{"compound": "baddeleyite (zirconium dioxide)", "system": "niobium–yttrium defect pair (Nb_Zr–Y_Zr), charge -1, spin 1/2, about C1 symmetry, nucleus: Y with 7 O at 2.18 to 2.37 Å, part of the defect, 3.33 Å from the atom with the most spin", "method": "HSE06", "remark": "hardly checked against measurements for such a metal; the isotropic part lacks core polarization", "isotropic hyperfine constant a of yttrium-89 [MHz]": -1.60, "Y-89 axial HFCC b (A∥ = a_iso + 2b) [MHz]": -0.17}
{"compound": "cubic yttria", "space_group": "Ia-3, No. 206", "system": "copper incorporated on the yttrium sublattice (Cu_Y), charge -1, spin 1/2, on the Y site with 6 O at a mean 2.28 Å, about C1 symmetry, nucleus: Y with 6 O at 2.24 to 2.32 Å, 3.29 Å from the atom with the most spin", "method": "HSE06", "remark": "hardly checked against measurements for such a metal; the isotropic part lacks core polarization", "isotropic hyperfine constant a of yttrium-89 [MHz]": 1.18, "Y-89 axial HFCC b (A∥ = a_iso + 2b) [MHz]": -0.13}
{"compound": "alpha-aluminum oxide", "space_group": "R-3c, No. 167", "system": "yttrium–oxygen defect pair (Y_Al–O_i), charge -1, spin 1/2, about C1 symmetry, nucleus: Y with 7 O at 2.09 to 2.30 Å, part of the defect, 3.87 Å from the atom with the most spin", "method": "HSE06", "remark": "this charge is never the stable one; the isotropic part lacks core polarization", "isotropic hyperfine constant a of yttrium-89 [MHz]": -9.46, "Y-89 axial HFCC b (A∥ = a_iso + 2b) [MHz]": -2.24}